{"compound": "Ag2In", "space_group": "I4/mmm", "method": "r2SCAN", "formation energy from the elements [eV/atom]": -0.03}
{"compound": "BiMg30VO32", "space_group": "P4/mmm", "method": "r2SCAN+U", "formation energy from the elements [eV/atom]": -2.86}
{"compound": "Li3DySb2", "space_group": "P-3m1", "method": "r2SCAN", "formation energy from the elements [eV/atom]": -0.97}
{"compound": "CmCoH4", "space_group": "Cmcm", "method": "r2SCAN", "formation energy from the elements [eV/atom]": -0.47}
{"compound": "Fr2Rh3O4", "space_group": "Fmmm", "method": "r2SCAN", "formation energy from the elements [eV/atom]": -1.01}
{"compound": "LaMgAuSi2", "space_group": "I-4m2", "method": "r2SCAN", "formation energy from the elements [eV/atom]": -0.66}
{"compound": "La2NiRhBi4", "space_group": "P-4m2", "method": "r2SCAN+rVV10", "formation energy from the elements [eV/atom]": -0.67}
{"compound": "MnFe2P", "space_group": "I-4", "method": "r2SCAN", "formation energy from the elements [eV/atom]": -0.29}
{"compound": "AgIn8", "space_group": "I4/mmm", "method": "r2SCAN", "formation energy from the elements [eV/atom]": 0.02}
{"compound": "Mn6Ga29", "space_group": "P-1", "method": "r2SCAN", "formation energy from the elements [eV/atom]": -0.07}
{"compound": "Rb2CaNpO6", "space_group": "Fm-3m", "method": "r2SCAN", "formation energy from the elements [eV/atom]": -2.47}
{"compound": "HfZr3CN3", "space_group": "Pm-3m", "method": "r2SCAN", "formation energy from the elements [eV/atom]": -1.72}
{"compound": "Ra2CuMn(P2O7)2", "space_group": "P1", "method": "r2SCAN+U", "formation energy from the elements [eV/atom]": -2.64}
{"compound": "Hf2PdN", "space_group": "Cmcm", "method": "r2SCAN", "formation energy from the elements [eV/atom]": -1.26}
{"compound": "Nd3InC", "space_group": "Pm-3m", "method": "r2SCAN", "formation energy from the elements [eV/atom]": -0.47}
{"compound": "C10H13NO", "space_group": "P1", "method": "r2SCAN+rVV10", "formation energy from the elements [eV/atom]": -0.19}
{"compound": "LaNi2GeSb", "space_group": "P4/nmm", "method": "r2SCAN", "formation energy from the elements [eV/atom]": -0.76}
{"compound": "Sc5Ga", "space_group": "Cmmm", "method": "r2SCAN", "formation energy from the elements [eV/atom]": -0.19}
{"compound": "C6H4N2O6", "space_group": "P21/c", "method": "r2SCAN+rVV10", "formation energy from the elements [eV/atom]": -0.33}
{"compound": "SrLaRh2Ga4", "space_group": "Amm2", "method": "r2SCAN", "formation energy from the elements [eV/atom]": -0.73}
{"compound": "Rb2InGaBr6", "space_group": "Fm-3m", "method": "r2SCAN+rVV10", "formation energy from the elements [eV/atom]": -1.32}
{"compound": "Rb3AlS3", "space_group": "C2/m", "method": "r2SCAN+rVV10", "formation energy from the elements [eV/atom]": -1.49}
{"compound": "Pd4AuBi2", "space_group": "C2/m", "method": "r2SCAN", "formation energy from the elements [eV/atom]": -0.21}
{"compound": "Mg2Ag5", "space_group": "C2/c", "method": "r2SCAN", "formation energy from the elements [eV/atom]": -0.12}
{"compound": "Ba2Ca2BiAsO", "space_group": "I4mm", "method": "r2SCAN+rVV10", "formation energy from the elements [eV/atom]": -1.89}
{"compound": "MgIr3Ga2", "space_group": "P4/mmm", "method": "r2SCAN", "formation energy from the elements [eV/atom]": -0.51}
{"compound": "Rb2VAs2", "space_group": "Ibam", "method": "r2SCAN+rVV10", "formation energy from the elements [eV/atom]": -0.65}
{"compound": "Sr2Ca3As3", "space_group": "P6_3/mcm", "method": "r2SCAN+rVV10", "formation energy from the elements [eV/atom]": -1.29}
{"compound": "ScNi3Si2", "space_group": "C2/m", "method": "r2SCAN", "formation energy from the elements [eV/atom]": -0.76}
{"compound": "TiTa6W2", "space_group": "C2/m", "method": "r2SCAN", "formation energy from the elements [eV/atom]": -0.03}
{"compound": "Y4GaSe2S", "space_group": "P2/m", "method": "r2SCAN", "formation energy from the elements [eV/atom]": -1.80}
{"compound": "MgNbNi2", "space_group": "Fm-3m", "method": "r2SCAN", "formation energy from the elements [eV/atom]": -0.12}